First-principles data

1. gaseous (CF3)2C=CH2⁻, doublet, anion of: hexafluoroisobutene: ωB97X-D3(BJ) zero-point energy 1.544 eV
2. gaseous IrO4⁻, triplet, anion of: iridium tetroxide: ωB97X-D3(BJ) zero-point energy 0.289 eV, lowest harmonic wavenumber 207 cm-1, highest harmonic wavenumber 949 cm-1
3. gaseous MoF5(NCO)⁺, doublet, cation of: pentafluoro(isocyanato)molybdenum: ωB97X-D3(BJ) zero-point energy 0.676 eV
4. gaseous TaI3⁺, doublet, cation of: tantalum triiodide: ωB97X-D3(BJ) zero-point energy 0.056 eV
5. gaseous V(O)Me3, name: trimethyloxovanadium: ωB97X-D3(BJ) zero-point energy 2.948 eV
6. gaseous BOI⁺, doublet, cation of: iodooxoboron: ωB97X-D3(BJ) zero-point energy 0.177 eV
7. gaseous InHI⁻, singlet, anion of: hydridoiodoindium: ωB97X-D3(BJ) zero-point energy 0.118 eV
8. gaseous MoSCl2⁻, quartet, anion of: dichlorosulfidomolybdenum: ωB97X-D3(BJ) zero-point energy 0.095 eV
9. gaseous Zn(NMe2), name: (dimethylamido)zinc: ωB97X-D3(BJ) zero-point energy 2.202 eV
10. gaseous Ru(dmbd)(CO)2⁺, doublet, cation of: dicarbonyl(2,3-dimethylbutadiene)ruthenium: ωB97X-D3(BJ) zero-point energy 4.405 eV
11. gaseous Se(SiMe3)Cl, name: chloro(trimethylsilyl)selenium: ωB97X-D3(BJ) zero-point energy 3.103 eV
12. gaseous ZnMe(SMe)⁺, doublet, cation of: (methanethiolato)(methyl)zinc: ωB97X-D3(BJ) zero-point energy 2.017 eV
13. gaseous Sc(OMe)2⁺, singlet, cation of: dimethoxoscandium: ωB97X-D3(BJ) zero-point energy 2.295 eV
14. gaseous LaCl2(OMe)⁺, doublet, cation of: dichloro(methoxo)lanthanum: ωB97X-D3(BJ) zero-point energy 1.086 eV, lowest harmonic wavenumber 32 cm-1, highest harmonic wavenumber 3127 cm-1
15. gaseous C5Me5⁻, singlet, anion of: pentamethylcyclopentadienyl radical: ωB97X-D3(BJ) zero-point energy 5.915 eV
16. gaseous BBr2⁻, singlet, anion of: boron dibromide: ωB97X-D3(BJ) zero-point energy 0.063 eV
17. gaseous Si(SH)3, name: tris(sulfanyl)silicon: ωB97X-D3(BJ) zero-point energy 0.822 eV, lowest harmonic wavenumber 126 cm-1, highest harmonic wavenumber 2743 cm-1
18. gaseous AlH2(PH3), name: dihydrido(phosphine)aluminium: ωB97X-D3(BJ) zero-point energy 1.074 eV, lowest harmonic wavenumber 164 cm-1, highest harmonic wavenumber 2528 cm-1
19. gaseous AlH, name: aluminium monohydride: ωB97X-D3(BJ) zero-point energy 0.104 eV, harmonic wavenumber 1681 cm-1
20. gaseous ZrCl(OEt)⁺, doublet, cation of: chloro(ethoxo)zirconium: ωB97X-D3(BJ) zero-point energy 1.961 eV
21. gaseous CF3CHFCF3⁺, doublet, cation of: 1,1,1,2,3,3,3-heptafluoropropane: ωB97X-D3(BJ) zero-point energy 1.321 eV
22. gaseous CoCl(CO)⁺, quartet, cation of: carbonylchlorocobalt: ωB97X-D3(BJ) zero-point energy 0.231 eV
23. gaseous SiF3(OiPr)⁻, doublet, anion of: trifluoro(isopropoxy)silane: ωB97X-D3(BJ) (remark: the ion is at best metastable) zero-point energy 2.901 eV
24. gaseous Pb(OH)2⁺, doublet, cation of: dihydroxolead: ωB97X-D3(BJ) zero-point energy 0.667 eV, lowest harmonic wavenumber 240 cm-1, highest harmonic wavenumber 3799 cm-1
25. gaseous YCl3(NH3), name: amminetrichloroyttrium: ωB97X-D3(BJ) zero-point energy 1.128 eV, lowest harmonic wavenumber 65 cm-1, highest harmonic wavenumber 3599 cm-1
26. gaseous GeF3Br, name: bromotrifluorogermane: ωB97X-D3(BJ) zero-point energy 0.229 eV, lowest harmonic wavenumber 153 cm-1, highest harmonic wavenumber 777 cm-1
27. gaseous CuEt, name: ethylcopper: ωB97X-D3(BJ) zero-point energy 1.750 eV, lowest harmonic wavenumber 216 cm-1, highest harmonic wavenumber 3126 cm-1
28. gaseous GaH2F⁺, doublet, rearranged, cation of: fluorodihydridogallium: ωB97X-D3(BJ) zero-point energy 0.416 eV
29. gaseous AlMe(OEt)⁺, singlet, cation of: ethoxo(methyl)aluminium: ωB97X-D3(BJ) zero-point energy 2.926 eV
30. gaseous IrCp(CO)(PH3)⁺, doublet, cation of: carbonyl(cyclopentadienyl)(phosphine)iridium: ωB97X-D3(BJ) zero-point energy 3.351 eV
31. gaseous SiH(OSiH3)⁻, doublet, anion of: hydrido(siloxo)silicon: ωB97X-D3(BJ) zero-point energy 0.972 eV, lowest harmonic wavenumber 150 cm-1, highest harmonic wavenumber 2197 cm-1
32. gaseous PhPO3H2⁺, doublet, cation of: phenylphosphonic acid: ωB97X-D3(BJ) zero-point energy 3.361 eV